Within r2SCAN+rVV10, N2 adsorbed on fluorinated monoclinic HfO2(001) with 7.6 bridging F per nm² (non-dissociative adsorption, θ = 0.95 nm⁻²) (remark: one of several forms of this termination; the surface is metastable, as it has a lower form) is found to have a shortest bond from adsorbate N to surface Hf of 2.54 Å and a largest change in N-N bond length on adsorption of -0.001 Å.